DFT results

Task: estimate the r²SCAN result for an additional O atom in a-TiN (averaged over models, preferred site half filled, in equilibrium with ³O<sub>2</sub> as an ideal gas) (remark: not checked against measurements; the glass itself settled at a site, which makes this unsure; a most stable site has a host atom moved to another place, and a lower one may have been missed; a learned potential made the glass).
Answer: decadic logarithm of the 25 °C gas pressure in bars -167.6, decadic logarithm of the 100 °C gas pressure in bars -132.0 and decadic logarithm of the 400 °C gas pressure in bars -69.2